DFT results

compound, space group, functional, formation energy [eV per atom]
Tl2Cu2SnTe4, Ibam, HSE06, -0.25
Hf2MoIn, P4/mmm, r2SCAN, -0.28
Ra2Y2O5, Pbam, r2SCAN, -3.27
Bi2In3O8, Pm, r2SCAN, -1.48
bixbyite-type Ta2N3, -, r2SCAN, -1.17
Ga8SiO14, Pmc2_1, r2SCAN, -2.12
BaCaAg3, Cmcm, PBEsol, -0.26
TiPt8, I4/mmm, r2SCAN, -0.49